Computed values

Formula  Case  Theory  Remark  Thermodynamic threshold energy at 0 K [eV]
electron-impact ionization of the gaseous tetrahydrofuran adduct of Co(CO)2(NO) with loss of neutral THF, giving Co(CO)2(NO)⁺ and 2 electrons  thf: tetrahydrofuran  r2SCAN-D4//ωB97X-D3(BJ)  not checked against measurements  8.96
electron-impact ionization of gaseous PH2(hmds) with loss of the hmds ligand as a neutral, giving PH2⁺ and 2 outgoing electrons  hmds: bis(trimethylsilyl)amido  PBE0-D3(BJ)//ωB97X-D3(BJ)  not checked against measurements  13.28
gas-phase ion-pair formation e⁻ + NbPhCl4 → NbPhCl3⁺ + Cl⁻ + e⁻  -  ωB97M-V//ωB97X-D3(BJ)  not checked against measurements  6.61
gas-phase dissociative ionization e⁻ + AsMe2(SiMe3) → AsMe2⁺ + SiMe3 + 2 e⁻  -  B2GP-PLYP-D3(BJ)//ωB97X-D3(BJ)  not checked against measurements  10.66
dissociative electron ionisation of an isolated TaCl5(AsH3) molecule into TaCl5⁺, neutral AsH3 and 2 outgoing electrons  -  CCSD(T)//ωB97X-D3(BJ)  not checked against measurements  10.81
gas-phase dissociative ionization e⁻ + Ga(OH)(Me-amd)2 → Ga(OH)(Me-amd)⁺ + Me-amd + 2 e⁻  Me-amd: N,N'-dimethylacetamidinato  ωB97M-V//ωB97X-D3(BJ)  not checked against measurements  9.42
the gas-phase ion-pair formation e⁻ + BMe2(dmae) → BMe2⁺ + dmae⁻ + e⁻  dmae: 2-dimethylaminoethoxo  B2GP-PLYP-D3(BJ)//ωB97X-D3(BJ)  not checked against measurements  10.12
the gas-phase dissociative electron attachment e⁻ + SeMe(NiPr2) → SeMe⁻ + NiPr2  -  ωB97M-V//ωB97X-D3(BJ)  not checked against measurements  0.28
gas-phase dissociative ionization e⁻ + MnCp(CO)2(PF3) → Mn(CO)2(PF3)⁺ + Cp + 2 e⁻  -  B2GP-PLYP-D3(BJ)//ωB97X-D3(BJ)  not checked against measurements; the double hybrid and the other functionals disagree  13.03
gas-phase dissociative electron attachment e⁻ + Mg(NEtMe)2 → Mg(NEtMe) + NEtMe⁻  -  r2SCAN-D4//ωB97X-D3(BJ)  not checked against measurements  2.21
gas-phase dissociative ionization e⁻ + CrO2(OEt)2 → CrO2(OEt)⁺ + OEt + 2 e⁻  -  PBE0-D3(BJ)//ωB97X-D3(BJ)  not checked against measurements; a structure keeps a stray imaginary mode  12.55
gas-phase ion-pair formation e⁻ + Ti(NMe2)2(OH) → Ti(NMe2)(OH)⁻ + NMe2⁺ (rearranged) + e⁻  -  PBE0-D3(BJ)//ωB97X-D3(BJ)  not checked against measurements  9.05
dissociative electron ionisation of an isolated Cr(CO)4(N2) molecule into Cr(CO)4⁺, neutral N2 and 2 outgoing electrons  -  ωB97M-V//ωB97X-D3(BJ)  far from the other functionals; a ground state's spin is unsure  7.05
gas-phase dissociative electron attachment e⁻ + VCpF → VF + Cp⁻  -  CCSD(T)//ωB97X-D3(BJ)  not checked against measurements  3.05
gas-phase dissociative electron attachment e⁻ + GeCl2(OiPr) → GeCl2 + OiPr⁻  -  CCSD(T)//ωB97X-D3(BJ)  not checked against measurements  0.05
gas-phase dissociative electron attachment e⁻ + BMe2Ph → BMePh + CH3⁻  -  B2GP-PLYP-D3(BJ)//ωB97X-D3(BJ)  not checked against measurements  4.38
gas-phase dissociative ionization e⁻ + GeMe3(dmp) → GeMe3 + dmp⁺ (rearranged) + 2 e⁻  dmp: 3-dimethylaminopropyl  r2SCAN-D4//ωB97X-D3(BJ)  not checked against measurements  8.16
the gas-phase dissociative electron attachment e⁻ + P(NEt2)2(OH) → P(NEt2)2 + OH⁻  -  B2GP-PLYP-D3(BJ)//ωB97X-D3(BJ)  not checked against measurements  2.32
reaction TeH(NiPr2)(g) + e⁻ → TeH⁻(g) + NiPr2(g)  -  B2GP-PLYP-D3(BJ)//ωB97X-D3(BJ)  not checked against measurements  -0.30
gas-phase dissociative electron attachment e⁻ + Fe(dmbd)(CO)3 → Fe(CO)3⁻ + dmbd  dmbd: 2,3-dimethylbutadiene  r2SCAN-D4//ωB97X-D3(BJ)  not checked against measurements; the double hybrid and the other functionals disagree; a ground state's spin is unsure  0.86
Br-loss channel forming WBr5⁻ in DEA to gaseous WBr6  -  CCSD(T)//ωB97X-D3(BJ)  not checked against measurements; a large triples correction  -2.27
gas-phase dissociative electron attachment e⁻ + MoCl4(thf)2 → MoCl3(thf)2⁻ + Cl  thf: tetrahydrofuran  PBE0-D3(BJ)//ωB97X-D3(BJ)  not checked against measurements  1.54
gas-phase dissociative ionization e⁻ + MoCl3(NMe2) → MoCl3 + NMe2⁺ (rearranged) + 2 e⁻  -  B2GP-PLYP-D3(BJ)//ωB97X-D3(BJ)  not checked against measurements  8.81
gas-phase dissociative electron attachment e⁻ + ScCp2Br → ScCp2 + Br⁻  -  PBE0-D3(BJ)//ωB97X-D3(BJ)  not checked against measurements  1.07
gas-phase dissociative electron attachment e⁻ + Cr(CO)4(CNMe) → Cr(CO)4 + CNMe⁻ (as loosely held pieces)  CNMe: methyl isocyanide  B2GP-PLYP-D3(BJ)//ωB97X-D3(BJ)  not checked against measurements  2.29
gas-phase dissociative electron attachment e⁻ + BMe2(hfac) → BMe2 + hfac⁻  hfac: hexafluoroacetylacetonato  ωB97M-V//ωB97X-D3(BJ)  not checked against measurements  1.67
gas-phase dissociative ionization e⁻ + TePhCl → TePh⁺ + Cl + 2 e⁻  -  B2GP-PLYP-D3(BJ)//ωB97X-D3(BJ)  not checked against measurements  10.43
gas-phase dissociative electron attachment e⁻ + PMe2(NiPr2) → PMe2 + NiPr2⁻  -  ωB97M-V//ωB97X-D3(BJ)  not checked against measurements  2.24
gas-phase dissociative ionization e⁻ + Pd(OH)(dmap) → Pd(OH) + dmap⁺ (rearranged) + 2 e⁻  dmap: 1-dimethylamino-2-propoxo  ωB97M-V//ωB97X-D3(BJ)  not checked against measurements  7.27
gas-phase dissociative ionization e⁻ + Mg(EtCp)(OH) → Mg(OH) + EtCp⁺ + 2 e⁻  -  ωB97M-V//ωB97X-D3(BJ)  not checked against measurements; a ground state's spin is unsure  11.41
electron-induced gas-phase heterolytic cleavage of ZrCl3(NiPr2) to ZrCl3⁻ and NiPr2⁺ with rearrangement of the cation  -  PBE0-D3(BJ)//ωB97X-D3(BJ)  not checked against measurements; a ground state's spin is unsure  7.23
the gas-phase dissociative ionization e⁻ + AlMe(acac) → Al(acac) + CH3⁺ + 2 e⁻  acac: acetylacetonato  CCSD(T)//ωB97X-D3(BJ)  not checked against measurements  11.70